- CO on a Si(100)-(2×1) slab whose dimer atoms each carry one Br, coverage 0.85 × 10¹⁴ cm⁻², molecular state: rev-vdW-DF2//r2SCAN+rVV10 (remark: not checked against measurements) ΔE_ads (negative means binding) -0.10 eV
- ClF3 adsorbed at aminated monoclinic HfO2(001) (bridging NH2: 3.8 nm⁻², bridging OH: 3.8 nm⁻²), coverage 0.95 × 10¹⁴ cm⁻², molecular state: r2SCAN+rVV10 (remark: not checked against measurements; the surface is metastable, as it has a lower form; at best metastable, as a reacted form is lower in r2SCAN+rVV10) ΔE_ads (negative means binding) -0.88 eV